| compound | space group | theory | remark | energy of mixing from TaPO5 and TaAsO5 in the C2/c structure [meV/atom] |
|---|---|---|---|---|
| Ta2AsPO10 | C2 | r²SCAN+rVV10 | doubtful: it includes the strain energy of another functional's geometry | 3.676 |